First-principles data

rev-vdW-DF2 run on bare Co(0001), ordered monolayer of the thiol C12H10S (R-SH → RS* + ½ H2, R = biphenyl-4-yl), 4.76 molecules per nm², 2 per cell finished: average number of bonds anchoring the adsorbate to the surface = 3 per molecule, average length of the bonds between the molecule's sulfur and surface cobalt = 2.21 angstrom
DFT (r2SCAN) run on IrO2 (P4_2/mnm), migration of the Ge interstitial (remark: not checked against measurements) finished: Em along [001] = 0.94 eV, upper limit on the migration energy for diffusion in all three dimensions = 1.72 eV, dissolution energy of Ge at the rate-limiting saddle point (reference: bulk germanium) = 4.20 eV
RPBE on rescaled rev-vdW-DF2 geometries run on inward O diffusion at Pt(111), adsorbed oxygen at 4.2 atoms per nm² (2 per cell), only the most loosely bound atom leaving the adlayer, from its most favorable surface site to its most favorable site at most 2.15 Å below the surface (remark: not checked against measurements) finished: overall energy barrier without zero-point correction = 1.44 eV
DFT (r2SCAN) run on amorphous Ga-Zn oxide (Ga:Zn = 1:2), O atom (bonded to 4 Zn at 1.93 to 2.07 Å), defect-free, quenched sample 4 (remark: such values missed their lab check; a learned potential made the glass) finished: electric quadrupole coupling constant C_Q of the O-17 nucleus = -1.63 MHz, quadrupolar asymmetry = 0.51
hybrid DFT (HSE06) run on interstitial H near the interface of nitrided SiO2 on Si0.75Ge0.25(110) strained to Si, host a-SiO2, depth from interface 1: 0.5 Å, bonded neighbors: 1 N at q = +1, 1 Si at q = -1 (remark: one site in one model; a metastable level; the H stays a proton, with its electrons on the stack's own atoms; this method missed its lab check) finished: Et − Ev (0/-1), Si0.75Ge0.25 = 0.66 eV, (0/-1) charge transition level below the CBM of Si0.75Ge0.25 = 0.23 eV, thermodynamic charge-state transition energy (0/-1) measured from the valence band top of amorphous SiO2 = 4.44 eV, trap level (0/-1) below EC of a-SiO2 = 3.03 eV
DFT-PBEsol run on Ta (Im-3m), randomly distributed Ru_Ta substitutional defects, c = 6.0/100 per lattice site finished: smallest nearest-neighbour separation between ruthenium atoms = 2.90 angstrom, d_min(Ru–Ta) = 2.70 angstrom, smallest nearest-neighbour separation between tantalum atoms = 2.74 angstrom
harmonic transition-state theory on RPBE//rev-vdW-DF2 run on elementary step SiHCl3* → SiCl3* + H* on CoSi2(111) (Si termination) with CH2CHCH2 pre-adsorbed at 6.3 per nm², supercell area of 1.12 nm² (remark: the barrier may be too high, as the path starts above the reactants' lowest state; the surface itself rearranges; the layer rearranges into a higher form than its reference, and a lower one may exist; the search may have missed a lower arrangement of the layer; the barrier may be too low, as DFT didn't follow the whole path; may be too fast, as any rise to the separated fragments isn't counted) finished: log10 of the reactive sticking coefficient at 300 °C, neglecting site blocking by the layer = -30.3
RPBE//r2SCAN+rVV10 run on α-AlF3(01-12) with one added AlF3 unit, reaction Al* + 3 F* + 2 Hacnac(g) → AlF(acnac)2(g) + 2 HF(g) (acnac = 4-iminopent-2-en-2-olate) at the added Al atom (originally bonded to 5 F), 1.92 nm² cell (remark: r2SCAN+rVV10 missed its lab check on which materials etch) finished: overall reaction energy per atom removed = 1.51 eV
r2SCAN+rVV10 run on m-ZrO2 (P21/c), in-plane cell vectors of the polar phase's (101) plane scaled by -3% biaxial strain, own orientation of lowest energy (remark: not checked against measurements; the monoclinic phase is strongly distorted) finished: energy relative to the polar o-phase (Pca2_1) film = -2.9 meV per formula unit
harmonic transition-state theory on optB88-vdW//rev-vdW-DF2 run on the reaction CH2CC* → CH2* + C2* on Al-terminated NiAl(100) (remark: the same calculation in rev-vdW-DF2 missed its lab check on barriers) finished: 200 °C forward rate constant, log10(k/s⁻¹) = -3.4, 300 °C forward rate constant, log10(k/s⁻¹) = -0.4, 400 °C forward rate constant, log10(k/s⁻¹) = 1.7, log₁₀(k_−1/s⁻¹), reverse step, per site with θ = 1 for each reacting adsorbate, T = 300 °C = -1.2
HISS run on C_O + H near the interface of amorphous Al2O3 on amorphous InGaZnO4, 3.5 Å deep in a-InGaZnO4, measured from interface 2 (remark: one site in one model; the glass itself may hold the carrier; the passivant doesn't stay bonded at the defect; includes a wider rearrangement of the stack; an unsure charge correction; the same calculation in HSE06 missed its lab check) finished: thermodynamic charge-state transition energy (+7/+5) measured from the valence band top of amorphous InGaZnO4 = 2.95 eV, thermodynamic charge-state transition energy (+5/+1) measured from the valence band top of amorphous InGaZnO4 = 3.20 eV
PBE0-D3(BJ)/SMD//B3LYP-D4 run on Ge–N bond breaking by OH⁻(aq) in the GeF3-NHGe(OH)3 cluster model of an oxidized Ge nitride surface, associative pathway, 3 additional explicit waters, etchant concentration 1 mol/L (remark: this method missed its lab check; the change with temperature is unreliable) finished: decadic logarithm of the Eyring–Polanyi rate per bond in s⁻¹ at 80 °C with etchant at 1 mol dm⁻³ = 7.1